RaCd2P2 (P-3m1) was studied in DFT-r2SCAN, where its electron effective mass equals 0.10 m_0.
ordered Ge$_{0.2}$Si$_{0.8}$C (No. 82) was studied in DFT-r2SCAN, where its elastic stiffness coefficient c$_{13}$ equals 129.1 GPa, its elastic stiffness coefficient c$_{33}$ equals 400.1 GPa, its elastic stiffness coefficient c$_{44}$ equals 249.6 GPa, its Voigt-Reuss-Hill Poisson ratio ν$_{VRH}$ equals 0.157, its Vickers hardness (empirical model) equals 29.46 GPa and its longitudinal sound speed in the polycrystalline material equals 11.19 km s⁻¹.
Within DFT-PBEsol, Al$_{4}$GaN$_{3}$O$_{3}$ (No. 25) is found to have a static ε$_{r}$ of 7.4.
Within DFT-r2SCAN, Ba$_{3}$GeSe$_{5}$ (No. 140) is found to have a harmonic mean of the directional hole effective masses of 0.600 m_0.
Within DFT-r2SCAN, W$_{3}$VC$_{2}$Si$_{2}$ (No. 156) (in the W$_{3}$TiC$_{2}$Si$_{2}$ lattice) is found to have an electronic DOS in a window of about ±0.2 eV centered on the Fermi energy of 0.512 states/eV per atom.
β-MoSi$_{2}$ (No. 180) (under biaxial strain of -1.2% in the (10$\bar{1}$0) plane) was studied in DFT-r2SCAN, where its E$_{strained}$ − E$_{unstrained}$ equals 6.471 meV per atom and its average in-plane stress (σ$_{xx}$ + σ$_{yy}$)/2 (tensile > 0) equals -6.621 GPa.
Within PET-OMat-S (machine-learned potential), CaNiPd (Imma) is found to have an enthalpy of formation of -0.45 eV/atom.
Within DFT-PBEsol, Sn2Sb2Te3Se2 (Cm) (remark: doubtful: the cell and its end members may not have kept one structure) is found to have a ΔH$_{mix}$ relative to Sn$_{2}$Sb$_{2}$Se$_{5}$ (Cm) and Sn$_{2}$Sb$_{2}$Te$_{5}$ (Cm) of 19.60 meV per atom.
ScZnRhO4 (Imma) (-0.75% biaxial strain in the (100) plane) was studied in DFT-r2SCAN, where its E$_{strained}$ − E$_{unstrained}$ equals 1.030 meV per atom and its average in-plane stress (σ$_{xx}$ + σ$_{yy}$)/2 (tensile > 0) equals -1.945 GPa.
Within PBE0+SOC, Zn$_{2}$TiPbO$_{6}$ (No. 146) is found to have a calculated E$_{g}$ of 4.16 eV.
YSc$_{2}$GaN$_{4}$ (No. 65) (under biaxial strain of -2.4% in the (001) plane) was studied in PET-OMat-S (machine-learned potential), where its atomic volume equals 11.5 Å3/atom.
BeCdSe$_{2}$ (No. 115) (in the BeZnSe$_{2}$ lattice) was studied in DFT-r2SCAN, where its lowest ω$_{opt}$(Γ) (< 0 if imaginary) equals 69.38 cm^-1, its mean clamped-ion dielectric constant equals 6.213, its polarization-averaged long-wavelength refractive index equals 2.493 and its refractive index difference n$_{e}$ − n$_{o}$ equals 0.030.